DFT results

A Ni interstitial defect (Ni_i) in zinc-blende boron nitride (charge state q = 0) was studied in r2SCAN + T-matrix (remark: not checked against measurements; rough, as a distortion around the defect is nearly unstable), where its resonant phonon-scattering frequency equals 2.9 THz. A Cl atom occupying an As lattice site (ClAs) in cubic gallium arsenide (charge state 0, optimized geometry with off-center Cl) was studied in PBEsol (partly with r2SCAN force constants) + T-matrix (remark: not checked against measurements; rough, as an atom is too loosely held to be harmonic), where its resonant phonon-scattering frequency equals 1.1 THz. A Si atom occupying a Ga lattice site (SiGa) in zinc-blende gallium antimonide (defect charge of +1) was studied in HSE06 (partly with r2SCAN force constants) + T-matrix (remark: not checked against measurements; the defect's scattering is probably a little low; a weak resonance can come from the cell's size), where its resonant phonon-scattering frequency equals 2.8 THz. Within PBEsol (partly with r2SCAN force constants) + T-matrix, a Ge atom occupying an Al lattice site (GeAl) in wurtzite aluminum nitride (defect charge of -1) (remark: not checked against measurements; the defect's scattering is probably a little low; a weak resonance can come from the cell's size) is found to have a resonant phonon-scattering frequency of 2.5 THz. A Gd atom occupying an Al lattice site (GdAl) in α-alumina (charge state q = 0) was studied in HSE06 (partly with r2SCAN force constants) + T-matrix (remark: not checked against measurements), where its resonant phonon-scattering frequency equals 2.9 THz. Within PBEsol (partly with r2SCAN force constants) + T-matrix, Mo on Si's site in diamond cubic Si [Fd-3m] (neutral, 2 unpaired electrons) (remark: not checked against measurements; leaves out scattering by the defect's spin or reorientation; from a small supercell, whose images affect the defect strongly) is found to have a resonant phonon-scattering frequency of 2.1 THz. Within r2SCAN + T-matrix, a Si interstitial defect (Si_i) in zinc-blende indium phosphide (defect charge of +2) (remark: not checked against measurements; the defect's scattering is probably a little low; a weak resonance can come from the cell's size) is found to have a resonant phonon-scattering frequency of 3.1 THz. A Nb atom occupying a Mg lattice site (NbMg) in magnesium oxide [Fm-3m, No. 225] (defect charge of +3) was studied in PBEsol (partly with r2SCAN force constants) + T-matrix (remark: not checked against measurements; the defect's scattering is probably a little low; a weak resonance can come from the cell's size), where its resonant phonon-scattering frequency equals 4.6 THz. A N atom occupying an O lattice site (NO) in indium gallium zinc oxide [R3m, No. 160] (ordered configuration, O site (3 Ga, 1 Zn neighbors), charge state q = 0, 1 unpaired e⁻) was studied in HSE06 (partly with r2SCAN force constants) + T-matrix (remark: not checked against measurements; leaves out scattering by the defect's spin or reorientation; the real, disordered material conducts heat much less well), where its resonant phonon-scattering frequency equals 2.6 THz. A Zr atom occupying a Si lattice site (ZrSi) in beta-silicon nitride (charge state q = 0) was studied in PBEsol (partly with r2SCAN force constants) + T-matrix (remark: not checked against measurements; this method makes the pure crystal's conductivity far too high), where its resonant phonon-scattering frequency equals 3.6 THz. Within PBEsol (partly with r2SCAN force constants) + T-matrix, a Ti atom occupying a B lattice site (TiB) in cubic boron phosphide (relaxed off-site Ti configuration, +1 charge state) (remark: not checked against measurements; from a small supercell, whose images affect the defect strongly) is found to have a resonant phonon-scattering frequency of 4.8 THz. Within PBEsol (partly with r2SCAN force constants) + T-matrix, interstitial P in 4H-SiC [P63mc] (4H polytype, charge +1) (remark: not checked against measurements; the defect's scattering is probably a little low; a weak resonance can come from the cell's size; from a small supercell, whose images affect the defect strongly) is found to have a resonant phonon-scattering frequency of 4.6 THz.